First-principles data

Compound	Symmetry	System	Functional	Calculated band gap [eV]
Au2Cu	P-3m1	(0001) surface, 19.9 Å film	PBE	0.00